Calculated properties

Compound  Symmetry  Theory  Result
Zr2PtN  Cmcm  DFT (r2SCAN)  reflectance at 450 nm 47 %; reflectance at 550 nm 53 %; reflectance at 633 nm 52 %; reflectance at 650 nm 53 %
Mg14ZrSn  No. 38  DFT (r2SCAN)  ρ × λ (worst axis) 23.3 ×10⁻¹⁶ Ω m²
La3Pd2Au4  C2/m  DFT (r2SCAN)  real part of the dielectric function at 633 nm -0.92; ε″(633 nm) 7.9
ScMg3Ni4  P4/mmm  DFT (r2SCAN)  μ0M 0.075 T; P(EF) 8 %